DFT results

diffusion of the pair of substitutional P and a vacancy on Si sites along the (113) twin boundary in C54 TiSi2, taking a as the shortest and c as the longest cell axis; DFT (PBEsol) (remark: not checked against measurements); segregation energy from the same defect in bulk TiSi2 (negative if bound) -1.94 eV
diffusion of the interstitial O along the coincidence interface of C54 TiSi2(001) with Ti-terminated TiN(111), surface meshes matched 7:19, azimuthal rotation 4.2°, epitaxial strains in TiN of -3.1% and -3.6%, Miller indices for a < b < c; RPBE (remark: the same calculation in r2SCAN missed its lab check; an idealized interface; the host has moments that may be an artifact; not relaxed in its magnetic state; the interface was relaxed in a higher electronic state); segregation energy from the same defect in bulk TiSi2 (negative if bound) -2.59 eV